ordered Ga₀.₅In₀.₅Sb (P3m1) / PBE / lattice constant a 4.533 Å / lattice constant c 7.475 Å
ordered Sn₀.₅Ge₀.₃Si₀.₂ (R3m) / GFN1-xTB (tight binding) / shear modulus (Hill average) 19.39 GPa / Young's modulus (Hill average) 51.83 GPa / elastic constant C11 77.69 GPa / elastic constant C12 36.32 GPa / elastic constant C13 36.49 GPa / elastic constant C33 106.6 GPa
Ag1 Al1 Cu1 (Imm2) / PET-OMat-S (machine-learned potential) / volume 14.7 Å³ per atom
rocksalt PbSe (Fm3̄m), (110) slab, 8.6 Å film / PBEsol / electron affinity 3.74 eV [experimental value: PbSe (Fm-3m): electron affinity = 4.2 eV]